Simulation summary

RhMgAgH$_{6}$ in F-43m, No. 216 by DFT-PBEsol => average volume per atom 8.3 A^3/atom
PdRuHf$_{2}$ in P4/mmm, No. 123 by DFT-PBEsol => elastic stiffness c13 158.3 GPa, elastic stiffness c33 228.2 GPa, elastic stiffness c44 64.06 GPa, orientationally averaged unscreened plasma frequency 5.533 eV, intraband plasma frequency ω$_{p}$ (E ∥ ab) 5.079 eV, intraband plasma frequency ω$_{p}$ (E ∥ c) 6.344 eV
Al$_{5}$NAs$_{4}$ in Imm2, No. 44 by DFT-PBEsol => average DOS within approximately ±0.2 eV of the Fermi level 0.023 states/eV per atom, G$_{VRH}$ 43.87 GPa, Hill Young's modulus E$_{H}$ 111.7 GPa, Hill-averaged Poisson ratio 0.273, speed of sound (longitudinal, polycrystalline) 6.089 km s⁻¹, transverse wave speed c$_{T}$ in a polycrystalline solid 3.404 km s⁻¹
SnK$_{2}$SeTe in P2$_{1}$/m, No. 11 by DFT-PBEsol => electron effective mass m* 0.33 m_e
InBiZnS$_{4}$ in Imma, No. 74 by DFT (r2SCAN) => electron effective mass m* 0.23 m_e
BeMg3SeTeS2 in Cm, -1.6% uniaxial strain along [010] by HSE06+BSE => BSE refractive index at 589 nm 2.501
Ge$_{5}$Si$_{2}$C in P3m1, No. 156 by mBEEF => average volume per atom 19.2 A^3/atom
PbCsBr$_{3}$ in R-3c, No. 167, (0001)-plane biaxial strain: -1.5% by hybrid DFT (HSE06) (remark: without LO-TO splitting) => top zone-centre optical mode 157 cm-1
Ga$_{5}$B$_{3}$As$_{8}$ in R3m, No. 160 by r²SCAN0 => calculated E$_{g}$ (direct) 1.654 eV
ordered LaSb$_{0.2}$P$_{0.8}$ in Immm, No. 71 by DFT (r2SCAN) => calculated energy gap 0.00 eV
In4Al3PAs6 in R3m by DFT-PBEsol => average volume per atom 25.4 A^3/atom
AgZnAsO4 in I-4, +0.75% biaxial strain in the (001) plane by DFT (r2SCAN) => average volume per atom 14.5 A^3/atom
SnAl$_{2}$ZnN$_{4}$ in I-4, No. 82 by DFT-PBEsol => average volume per atom 11.8 A^3/atom
ZnAg$_{2}$Au in P4/mmm, No. 123 by HISS => lowest zone-center optical phonon frequency (negative if imaginary) 86.11 cm-1
Zr$_{2}$Cu$_{4}$Se$_{3}$S$_{3}$ in Cm, No. 8 by vdW-DF-cx (remark: doubtful: it includes the strain energy of another functional's geometry) => formation energy -0.85 eV/atom
IrPt in I41/amd by hybrid DFT (HSE06) => calculated energy gap 0.00 eV